{"compound": "Si(001)-(2×1):H surface with SB steps of the rebonded type, bare only at the reaction site", "system": "reaction Br* + H* → HBr(g) (recombinative desorption) at two neighbouring rebonded atoms at a step's foot (Ge-Br and Ge-H), cell cross-section 4.73 nm² parallel to the surface", "method": "HSE06-D3(BJ)//r2SCAN+rVV10", "remark": "not checked against measurements; a state with two lone dangling bonds may have a lower, spin-polarized form", "reaction energy (to the separated products) [eV]": 2.62}
{"compound": "reaction Cu(P(CH3)3)(Cp)* → Cu(P(CH3)3)* + (Cp)* on Al-terminated θ-CuAl2(001) precovered with 3.3 (Cp) per nm²", "system": "1.83 nm² of surface per periodic cell", "method": "rev-vdW-DF2", "remark": "the barrier may be far too high, as the path may not begin at the reactant's lowest pose; the surface itself rearranges; the layer rearranges into a higher form than its reference, and a lower one may exist; the search may have missed a lower arrangement of the layer", "Cu-C distance in the transition state (breaking bond) [Å]": 2.72, "magnitude of the transition state's imaginary frequency (rigid slab) [cm-1]": 42, "net Bader charge on the adsorbate in the transition state [e]": -0.77, "zero-point correction to the forward barrier [eV]": 0.01}
{"compound": "transfer of one chlorine atom from CoCl2* to the surface, leaving CoCl*, on CoAl(110) (Al/Co-terminated, 5.5 preadsorbed C2H5/nm²)", "system": "0.91 nm² of surface per periodic cell", "method": "r2SCAN+rVV10//rev-vdW-DF2", "remark": "the same calculation in rev-vdW-DF2 missed its lab check on clean surfaces' barriers; the energy of spin polarization is rev-vdW-DF2's; the program warned about an electronic state; the layer rearranges into a higher form than its reference, and a lower one may exist; the saddle has no imaginary mode on a rigid slab; the search may have missed a lower arrangement of the layer; the slab's lower magnetic state isn't used; may be off by tenths of an eV, from the treatment of spin", "reverse activation barrier from the separately adsorbed products [eV]": 1.15}
{"compound": "single-layer WS2 nanosheet", "system": "one impact of a neutral 5 eV Cl atom, normal incidence, aimed 0.1 Å from the highest W atom, path passing 1.77 Å from one top S and 1.80 Å from another, slab at 0 K, depth below the host's highest atom (negative above)", "method": "r2SCAN molecular dynamics", "remark": "one trajectory, not a mean", "kinetic energy of the projectile (at 1.3 fs) [eV]": 5.34, "kinetic energy of the projectile (at 12.9 fs) [eV]": 5.39, "kinetic energy of the projectile (at 24.7 fs) [eV]": 4.79, "kinetic energy of the projectile (at 41.2 fs) [eV]": 1.61, "kinetic energy of the projectile (at 44.2 fs) [eV]": 1.02, "kinetic energy of the projectile (at 75.7 fs) [eV]": 1.37}
{"compound": "rutile GeO2", "space_group": "P42/mnm", "system": "cobalt-for-germanium substitution (Co(Ge)), charge -2, spin 3/2, about D2h symmetry, nucleus: Ge with 6 O at 1.81 to 1.96 Å, 3.4 Å from the atom with the most spin, mean of 4 alike", "method": "DD-PBE0 on HSE06 geometries", "quadrupole coupling eQVzz/h of ⁷³Ge [MHz]": -13.0, "net spin on the atom (in its Voronoi cell) [electrons]": 0.002}
{"compound": "cubic diamond (C)", "system": "sulfur at a substitutional site (S(C)), N↑ − N↓ equivalent to 1 μB at q = +1 and 0 μB at q = 0", "method": "DD-r2SCAN", "remark": "such values missed their lab check", "relaxation energy (charge +1, from the geometry of charge 0) [eV]": 0.59, "Huang Rhys factor (charge +1, from the geometry of charge 0)": 10, "effective phonon energy (charge +1, along the +1/0 configuration coordinate) [meV]": 56, "relaxation energy (charge 0, from the geometry of charge +1) [eV]": 0.50, "Huang Rhys factor (charge 0, from the geometry of charge +1)": 7.6, "effective phonon energy (charge 0, along the +1/0 configuration coordinate) [meV]": 66}
{"compound": "amorphous InGaO_x (In/Ga = 2/1)", "system": "In atom (bonded to 5 O; 3.15 Å from the defect) at an O vacancy (charge +2; the missing O was bonded to 2 In and 1 Ga; nearest metals In at 2.2 Å, In at 2.2 Å, Ga at 2.9 Å, In at 3.1 Å and Ga at 3.2 Å)", "method": "DFT (r2SCAN)", "remark": "such values missed their lab check, which had only other elements; a learned potential made the glass", "quadrupole coupling C_Q of ¹¹⁵In [MHz]": 132, "field-gradient asymmetry η": 0.66}
{"compound": "layered hexagonal (held flat) GaN with Zn on 25% of the cation sites and Mo on 8.33% of the cation sites", "system": "stress-free, one quasi-random Ga32Zn12Mo4N48 cell", "method": "HSE06 on r2SCAN+rVV10 geometries", "remark": "not checked against measurements; an electronic state is unsure", "highest filled level relative to the wurtzite phase's (aligned at the anions) [eV]": -0.19, "lowest empty level relative to the wurtzite phase's (aligned at the anions) [eV]": -0.05}
{"compound": "zincite (OZn)", "system": "barium-for-zinc substitution (Ba(Zn)), uncharged", "method": "DFT (PBEsol)", "on-site force constant of Ba (softest direction) [eV/Å²]": 10.5, "on-site force constant of Ba (intermediate direction) [eV/Å²]": 10.8, "on-site force constant of Ba (stiffest direction) [eV/Å²]": 10.8}
{"compound": "PTa", "space_group": "I41md", "system": "freestanding 1.14-nm-thick (001)-oriented thin film, non-symmetric slab, 8 layers of atoms, tantalum-terminated upper face decorated with ordered hydrogen adatoms (9 nm⁻²), at 300 K, current parallel to the more resistive <100> axis in the film plane", "method": "PBEsol on rescaled r2SCAN geometries", "remark": "not checked against measurements", "ballistic conductance per width [G₀/nm]": 4.71, "ballistic conductance per cross-sectional area [×10¹⁵ S/m²]": 0.322, "ratio to the bulk's ballistic conductance per area": 6.32, "ratio to the bulk's conductivity (at the same constant relaxation time)": 3.56}
{"compound": "gas-phase abstraction NbH3Cp2 + O → NbH2Cp2 + OH", "method": "PW6B95-D3(BJ)//ωB97X-D3(BJ)", "remark": "the same calculation in ωB97M-V missed its lab check on transition metals' reaction enthalpies", "reaction enthalpy at 298 K [kJ/mol]": -172.6}
{"compound": "*CH3O → *HCHO + *H on NiAl(100) (Al-terminated)", "method": "rev-vdW-DF2", "remark": "this method missed its lab check", "activation barrier from the adsorbed reactant [eV]": 1.36}